Computed values

Crystal, Case, Functional, Remark, Biaxial strain of the α-In2Se3-type In2S3 layer [%], Absolute vacuum-level offset across a lone α-In₂Se₃-type In₂S₃ layer on this lattice [V], Biaxial strain of the GaSe-type AlTe layer [%]
GaSe-prototype AlTe (one layer) over a polar α-In₂Se₃-prototype In₂S₃ monolayer, "1×1 on 1×1 cells, the polar layer strained to fit", r2SCAN+rVV10, not checked against measurements, 5.42, 1.51, 0.00